DFT results

- hydroxylated β-Ga2O3(010), with 5.8 terminal OH and 5.8 bridging OH per nm², reaction O-H* + ZnMe2 → O-ZnMe* + CH4 (first ligand exchange), 1.37 nm² cell: r2SCAN+rVV10 Bader charge of the reacting H atom at the transition state 0.48 e, Bader charge of the reacting Zn atom at the transition state 1.05 e, Bader charge of the reacting C atom at the transition state -0.42 e
- bare Ru(0001), reaction Hf(NMe2)4 → C8H23HfN4* + H* (by C-H scission; Hf(NMe2)4 = tetrakis(dimethylamido)hafnium) at a full inhibitor layer of pyridine (bound by pyridine → pyridine*; 2.5 per nm²), less one molecule per cell,, 1.57 nm² cell: r2SCAN+rVV10 (remark: other bonds change too; the inhibitors move aside, over an unknown barrier) Bader charge of the reacting Ru atom at the transition state 0.07 e, Bader charge of the reacting C atom at the transition state 0.15 e, Bader charge of the reacting H atom at the transition state -0.02 e
- AlN (aluminum nitride), Pt_Al defect, orientationally averaged, 1×10²⁰ cm⁻³ defects in the -3 charge state, Pt displaced from the lattice site on relaxation, without phonon–carrier scattering: r2SCAN + T-matrix and Boltzmann transport (remark: this method missed its lab check on dopants that give free carriers; the defect's scattering is probably a little low) lattice thermal conductivity at 200 K 90.5 W/(m K), lattice thermal conductivity at 400 K 67.3 W/(m K), lattice thermal conductivity at 600 K 53.8 W/(m K)
- bixbyite In2O3 (Ia-3), C on O's site next to W on In's site, charge +1, C1 symmetry: RPBE at r2SCAN's lattice bond length C-W (at the defect) 1.837 Å
- interstitial H near the interface of Al2O3 on As-terminated In0.5Ga0.5As(001), depth 1.6 Å in In0.5Ga0.5As from interface 2, bottom In0.5Ga0.5As(001) face (As-terminated) in contact with Al2O3, As coordination 1 at charge +1 and 1 at charge -1: hybrid DFT (HSE06) (remark: one site in one model; one charge is only metastable; its depth differs with its charge; this method missed its lab check) transition level above valence band of In0.5Ga0.5As (+1/-1) 0.56 eV, transition level below conduction band of In0.5Ga0.5As (+1/-1) -0.04 eV, transition level above valence band of amorphous Al2O3 (+1/-1) 4.14 eV, transition level below conduction band of amorphous Al2O3 (+1/-1) 1.29 eV
- clean Mo(110) surface, Si atom (bonded to C and 3 Cl) of intact adsorbed Si(nPr)Cl3, at a coverage of 0.89/nm²: PBEsol ΔSCF on r2SCAN+rVV10 geometries (remark: not checked against measurements; at best metastable, as a reacted form is lower) core-level Si 2p3/2 binding-energy shift (relative to Si bonded to C and 3 Cl in gaseous Si(nPr)Cl3, after adding the adsorbate-free surface's work function) -1.37 eV
- clean Cu(111) surface, MoCl5 adsorbed on a full inhibitor layer of pyridine (bound by pyridine → C5H4N* + ½ H2; 4.7 per nm²), lateral cell area: 1.48 nm²: rev-vdW-DF2//r2SCAN+rVV10 (remark: not checked against measurements; the adsorbed precursor is ionized, so this holds only at about one per cell) molecular adsorption energy (negative if bound) -2.05 eV
- a-In–Ga–Zn–O with cation ratio In:Ga:Zn = 1:2:1, In atom (bonded to 6 O; 3.55 Å from the defect) at an O vacancy (charge +2; the missing O was bonded to 2 In and 1 Ga; nearest metals In at 2.4 Å, Ga at 2.6 Å, Ga at 2.8 Å, In at 3.0 Å and Ga at 3.2 Å): LAK on r2SCAN geometries (remark: such values missed their lab check, which had only other elements; a learned potential made the glass) quadrupole coupling C_Q of ¹¹⁵In -140 MHz
- gaseous In(OiPr)2, name: diisopropoxoindium: ωB97M-V//ωB97X-D3(BJ) (remark: the ion is at best metastable) change in the cation's energy on relaxing from the neutral's geometry -0.95 eV
- Rh(PF3) adsorbed on PF3-precovered Rh(111) with 3.0 PF3 per nm², simulation cell of 1.01 nm² in the surface plane: r2SCAN+rVV10//rev-vdW-DF2 (remark: the same calculation in rev-vdW-DF2 missed its lab check on clean surfaces; the slab's lower magnetic state isn't used) formation energy (against Rh(s), HF(g), PH3(g) and H2(g)) -2.07 eV
- the reaction SiI2N(C(CH3)(NCH3))(CH3)* → Me-amd* + SiI2* on Si-terminated NiSi2(111), Me-amd: N,N'-dimethylacetamidinate: RPBE//rev-vdW-DF2 (remark: a reactant or product has no intact minimum) activation barrier from the adsorbed reactant 0.60 eV
- reduced-density amorphous InGaZnO4 (ρ = 4.75 g cm⁻³), O atom (bonded to 1 In, 1 Ga and 1 Zn at 1.78 to 2.06 Å), quenched structure 1, no defects: r2SCAN with semicore states (remark: such values missed their lab check; a learned potential made the glass) quadrupole coupling C_Q of ¹⁷O 4.60 MHz